Computed values

Q: What does rev-vdW-DF2 give for MoOI adsorbed on Si-terminated Mo3Si(110)?
A: The r(Mo–O) within the adsorbate is 2.02 Å.